r2SCAN on HSE06 geometries predicts that the $\mathrm{N_{i}}$ defect in zinc oxide ZnO (charge +1, spin 1, about Cs symmetry, nucleus: Zn with 4 O at 1.92 to 2.13 Å, 2.85 Å from the atom with the most spin) has a quadrupole coupling eQVzz/h of ⁶⁷Zn of 41.7 MHz and a net spin on the atom (in its Voronoi cell) of 0.017 electrons. HSE06 hybrid DFT predicts that the $\mathrm{Os_{Ga}}$ defect in indium gallium zinc oxide InGaZnO$_4$ (P2/m) (Ga and Zn ordered in rows, charge +3, spin 1, about Cs symmetry, nucleus: Zn with 4 O at 1.91 to 2.10 Å, 3.32 Å from the atom with the most spin, mean of 2 alike) has a quadrupole coupling eQVzz/h of ⁶⁷Zn of 19.7 MHz, a field-gradient asymmetry η of 0.45, a net spin on the atom (in its Voronoi cell) of 0.005 electrons, a net s spin on the atom (in its PAW sphere) of 0.001 electrons, a net p spin on the atom (in its PAW sphere) of 0.002 electrons and a net d spin on the atom (in its PAW sphere) of 0.001 electrons.